{"compound": "orthorhombic NaSr(BF₄)(SO₄)", "space_group": "Pmmn", "system": "(100) surface", "method": "DFT (r2SCAN)", "ionization potential (IP) [eV]": 7.23}
{"compound": "orthorhombic SnOF₂ (100)", "space_group": "Pnma", "method": "r2SCAN+rVV10", "ionization potential (IP) [eV]": 10.01}